Sc4Co in I4/m, no. 87, (101) slab, 11.9 Å film by PBEsol => calculated energy gap 0.00 eV
Mg6IrZn in I4/mmm, no. 139 by r2SCAN => length of lattice vector a 4.525 Å, lattice parameter c 14.64 Å
FrRuF6 in R-3m, no. 166, neutral F vacancy (VF), 24-atom cell, from the pure elements by r2SCAN => formation energy 3.83 eV
Rb2MoWCl12 in R-3m, no. 166 by PBEsol => mean atomic volume 27.4 Å^3/atom
Cd8S4SeTe3 in P1, no. 1, neutral interstitial S (S_i), 32-atom cell by HSE06 => calculated largest eigenvalue gap in the neighborhood of the Fermi level 1.255 eV, calculated electronic gap between occupied and empty levels 1.255 eV
MgYLuNi9 in R3m, no. 160 by r2SCAN (remark: doubtful) => net spin moment 0.24 μ_B/atom
Ca2Ru3O8 in C2/m, no. 12 by r2SCAN => net spin moment 0.31 μ_B/atom
Ga7BAs4Sb4 in P1, no. 1 by SCAN+rVV10 => calculated electronic gap between occupied and empty levels 0.034 eV
KCrC4H4O10 in C2/m, no. 12 by GW (G0W0@r2SCAN) => calculated largest eigenvalue gap in the neighborhood of the Fermi level 6.003 eV, calculated electronic gap between occupied and empty levels 6.003 eV
La2ZnO2 in I4/mmm, no. 139, neutral Zn vacancy (VZn), 25-atom cell by r2SCAN => mean radial displacement of the defect's first coordination shell (positive outward) 0.003 Å, largest host-atom relaxation distance 0.075 Å
Ti4AgAu5 in Cmmm, no. 65 by PBEsol+DMFT => maximum long-time d-shell magnetic moment in the paramagnetic phase 0.440 μ_B, largest instantaneous d-shell magnetic moment 1.706 μ_B, quasiparticle mass renormalization 1.404
NbSe2I2 in C2/m, no. 12 by r2SCAN+D3(BJ) => mean atomic volume 30.2 Å^3/atom
LaIrAl2 in R3m, no. 160, (11-20) slab, 6.5 Å film by LDA => density of states within about 0.2 eV of the Fermi energy 0.728 states/eV per atom
LiScTiRuO6 in P21 by PBEsol => density of states within about 0.4 eV of the Fermi energy 0.341 states/eV per atom, DOS spin polarization near EF -60.64 %
Ag3SO4F in P-43m, Na substituting for Ag, 1 in 12 by r2SCAN0 => calculated largest eigenvalue gap in the neighborhood of the Fermi level 3.770 eV, calculated electronic gap between occupied and empty levels 3.770 eV
ScPt6Al in P4/mmm, no. 123, neutral interstitial B (B_i), 32-atom cell, from the pure elements by PBEsol => formation energy -0.22 eV